Calculated properties

[HSE12s] ZrSi2 (zirconium disilicide) (P6422), cell parameters taken from TaSi2: density of states within about 0.2 eV of the Fermi energy = 0.320 states/eV per atom
[PBEsol] SnMo2Hf (P21/m), cell parameters taken from HfNb2Sn: density of states within about 0.2 eV of the Fermi energy = 0.691 states/eV per atom
[r2SCAN] Ru5Co3Ni2 (Amm2), ordered, space group Amm2, 40% unlike pairs: density of states within about 0.2 eV of the Fermi energy = 1.013 states/eV per atom, electron spin polarization in an energy window around E_F = -21.48 %, maximum atom-resolved spin moment = 1.873 Bohr magnetons
[r2SCAN] SnPd2La2 (P4/mbm): density of states within about 0.2 eV of the Fermi energy = 0.529 states/eV per atom
[PBEsol] La4SbTe3 (Cmmm): density of states within about 0.2 eV of the Fermi energy = 0.564 states/eV per atom
[PBEsol] Pt4MnY2As3 (P-4m2): density of states within about 0.2 eV of the Fermi energy = 0.612 states/eV per atom, electron spin polarization in an energy window around E_F = 18.38 %, maximum atom-resolved spin moment = 3.707 Bohr magnetons
[LDA] WNa2Br6 (Fm-3m): density of states within about 0.2 eV of the Fermi energy = 0.810 states/eV per atom
[BEEF-vdW] Cu2Mo5 (C2/m): density of states within about 0.2 eV of the Fermi energy = 0.730 states/eV per atom